Simulation summary

V_O + Cl near the interface of a-Al$_2$O$_3$ on bixbyite In$_2$O$_3$(001), 1.9 Å into the amorphous Al2O3 from interface 1 by HISS (remark: one site in one model; shallow levels aren't counted) → charge state q of lowest formation energy for E$_F$ from VBM to CBM of bixbyite In$_2$O$_3$ 1 e